First-principles data

compound  system  theory  remark  result
bare (110)-oriented tungsten surface  Cl atom (in Cl2Nb; bonded to Nb, and to W of the surface; one of 2 alike) of reacted NbCl5 (split into Cl2Nb (on W) and 3 × Cl (on W)), coverage 0.88 per nm²  PBEsol ΔSCF on r²SCAN+rVV10 geometries  its lab check passed, but had no case like this; other products may be lower  core-level Cl 2p3/2 binding energy (from the Fermi level, calibrated to one measured line) 199.15 eV
bare (111)-oriented iridium surface  Cl atom (in Cl2MoO; bonded to Mo) of the adsorbed product of the step MoO2Cl2 → MoOCl2* + O*, coverage 0.98 per nm²  PBEsol ΔSCF on r²SCAN+rVV10 geometries  its lab check passed, but had no case like this; the product may have lower forms  core-level Cl 2p3/2 binding energy (from the Fermi level, calibrated to one measured line) 198.24 eV
bare β-Si3N4(10-10)  Cl atom (bonded to B) of intact adsorbed BCl3, coverage 0.76 per nm²  r²SCAN ΔSCF on r²SCAN+rVV10 geometries  its lab check passed, but had no case like this; at best metastable, as a reacted form is lower; a bond of the surface opens  core-level Cl 2p3/2 binding energy (from the vacuum level of the adsorbate-free surface, calibrated to one measured line) 206.37 eV
(101)-oriented α-cristobalite SiO2 with a single-silanol surface concentration of 4.9 × 10¹⁴ cm⁻²  Cl atom (in C6H18ClGaSbSi2; bonded to Ga; accepting an H bond from O) of the adsorbed product of the step O-GaCl2* + Sb(SiMe3)3 → O-GaCl(Sb(SiMe3)2)* + SiMe3Cl (earlier: GaCl3 monomer binds at O-H and loses Cl as HCl), coverage 0.61 per nm²  r²SCAN ΔSCF on r²SCAN+rVV10 geometries  its lab check passed, but had no case like this; the product may have lower forms; less sure, as electrons probably drifted into a level that the hole pulls down  core-level Cl 2p3/2 binding energy (from the vacuum level of the adsorbate-free surface, calibrated to one measured line) 204.54 eV
bare amorphous Al2O3  Cl atom (bonded to Si, and to Al of the surface) of intact adsorbed SiMe3Cl, coverage 0.90 per nm²  HSE06 ΔSCF on r²SCAN+rVV10 geometries  its lab check passed, but had no case like this; one small patch, and a learned potential made the glass; at best metastable, as a reacted form is lower  core-level Cl 2p3/2 binding energy (from the vacuum level of the adsorbate-free surface, calibrated to one measured line) 206.36 eV
pristine monoclinic ZrO2(001)  Cl atom (in ClMoO2; bonded to Mo) of reacted MoO2Cl2 (split into ClMoO2 (on O and Zr) and Cl (on Zr)), coverage 0.93 per nm²  HSE06 ΔSCF on r²SCAN+rVV10 geometries  its lab check passed, but had no case like this; the surface is metastable, as it has a lower form; other products may be lower  core-level Cl 2p3/2 binding energy (from the vacuum level of the adsorbate-free surface, calibrated to one measured line) 204.91 eV
Si(100)-(2×1) slab with one OH at the same end of every dimer in a row and one H at the opposite end  Cl atom (in a molecule with no bond to the surface; bonded to 3 F) of intact adsorbed ClF3, coverage 0.85 per nm²  HSE06 ΔSCF on r²SCAN+rVV10 geometries  the surface is metastable, as it has a lower form; at best metastable, as a reacted form is lower; less sure, as electrons probably drifted into a level that the hole pulls down; a charge-transfer final state, so the main line may lie higher; functionals disagree widely  core-level Cl 2p3/2 binding energy (from the vacuum level of the adsorbate-free surface, calibrated to one measured line) 207.94 eV
bare GaN (10-10) substrate  Cl atom (bonded to Cl, and to Ga of the surface) of intact adsorbed Cl2, coverage 1.01 per nm²  r²SCAN ΔSCF on r²SCAN+rVV10 geometries  its lab check passed, but had no case like this; at best metastable, as a reacted form is lower; less sure, as electrons probably drifted into a level that the hole pulls down  core-level Cl 2p3/2 binding energy (from the vacuum level of the adsorbate-free surface, calibrated to one measured line) 204.71 eV